First-principles data

Hf6Fe5Ni (001) in Immm, film thickness 6.6 Å by mBEEF (remark: doubtful: it includes the strain energy of another functional's geometry) => γ_surf 2.24 J/m2
TiCo3Al2 (010) in Cmmm, film thickness 6.1 Å by PET-OMat-S (machine-learned potential) => γ_surf 2.10 J/m2
FeCoNi2 in P-3m1, (11-20) surface, 3.7 Å film by PET-OMat-S (machine-learned potential) => γ_surf 2.40 J/m2
Ti3VC2Sb2 (11-20) in P3m1, film thickness 6.4 Å by PET-OMAD-S (machine-learned potential) => γ_surf 2.00 J/m2
TaAs in P63/mmc, (11-20) surface, 10.0 Å film by PBEsol => γ_surf 1.94 J/m2
TaIrZn2 (110) in F-43m, film thickness 10.9 Å by WC (remark: doubtful: it includes the strain energy of another functional's geometry) => γ_surf 2.19 J/m2
HfZr2CN2 (110) in I4/mmm, film thickness 4.6 Å by r2SCAN => γ_surf 1.77 J/m2
GdVO3 in Pnma, (100) surface, 11.2 Å film by HSE06 (remark: not the ground state; doubtful: it includes the strain energy of another functional's geometry) => γ_surf 1.35 J/m2
SrGaBi (110) in Pnma, film thickness 8.4 Å by HSE06 (remark: doubtful: it includes the strain energy of another functional's geometry) => γ_surf 0.51 J/m2
SrTeO4 in P2/c, (001) surface, 10.6 Å film by BEEF-vdW => γ_surf 0.61 J/m2
LuLaO2 (11-20) in R-3m, film thickness 6.7 Å by HSE06 (remark: doubtful: it includes the strain energy of another functional's geometry) => γ_surf 1.41 J/m2
GaAlBAs3 (100) in Imm2, film thickness 5.6 Å by vdW-DF3-opt2 (remark: doubtful: it includes the strain energy of another functional's geometry) => γ_surf 0.90 J/m2
PtO2 in Pa-3, (001) surface, 4.9 Å film by vdW-DF3-opt2 (remark: doubtful: it includes the strain energy of another functional's geometry) => γ_surf 1.44 J/m2
K2AgVS4 (010) in Fddd, film thickness 6.4 Å by PBEsol => γ_surf 0.21 J/m2
Co2Ni2GeSi3 in Fmm2, (110) surface, 4.4 Å film by PET-OMat-S (machine-learned potential) => γ_surf 1.03 J/m2
ThAsS (100) in P4/nmm, film thickness 4.0 Å by r2SCAN => γ_surf 0.86 J/m2